First-principles data

At the r2SCAN0 level, Ba9Ca17ZnO27 (P3m1) shows a theoretical band-gap energy of 4.88 eV.
At the r2SCAN level, MgHg2Se2S (Cmc21) shows a theoretical band-gap energy of 0.77 eV.
According to HSE06, NiGa35N36 (P3m1) has a theoretical band-gap energy of 2.42 eV.
At the an optimally tuned hybrid with spin-orbit coupling level, pyroxene-type BiGaO3 shows a theoretical band-gap energy of 3.34 eV.